First-principles data

Mg5STe3Se [Cm] / HSE / mixing energy relative to Mg5SSe4 and Mg5STe4 in the Imm2 structure: 6.781 meV/atom